We ran r2SCAN on the (11-20) surface plane of CdIn4Sb4S (R3m) (remark: on (11−20), next to Cd and S) and found that its Ea(H2(g) dissociative adsorption, r2SCAN) is 0.985 eV, its energy of dissociatively adsorbed H2 with adjacent fragments, using the r²SCAN functional is 0.95 eV and its TS energy for H2 bond scission calculated with the r2SCAN meta-GGA is 0.98 eV.